## cubic SnTe (Pm-3m, #221)
RPA@r2SCAN results
ΔE_f: -0.02 eV/atom
measured: SnTe (cubic, Fm-3m): formation enthalpy = -61.1 kJ/mol

## monoclinic CrBiS2 (C2/m, #12)
DFT (r2SCAN) results
ΔE_f: -0.77 eV/atom

## rhombohedral GeSi8C (R3m, #160)
SCAN results
remark: doubtful: it includes the strain energy of another functional's geometry
ΔE_f: 0.20 eV/atom

## tetragonal MgSiBi2 (P4/mmm, #123)
rSCAN results
remark: doubtful: it includes the strain energy of another functional's geometry
ΔE_f: 0.36 eV/atom

## cubic NiZnAs (F-43m, #216)
DFT (r2SCAN) results
ΔE_f: -0.25 eV/atom

## Ta3W2Mo3 (Pmmm)
revTPSS results
remark: doubtful: it includes the strain energy of another functional's geometry
ΔE_f: -0.13 eV/atom

## In6N4PAs (P3m1)
SevenNet-0 (machine-learned potential) results
ΔE_f: 0.12 eV/atom

## orthorhombic PbVS3 (Cmc21, #36)
OFR2 results
remark: doubtful: it includes the strain energy of another functional's geometry
ΔE_f: -0.76 eV/atom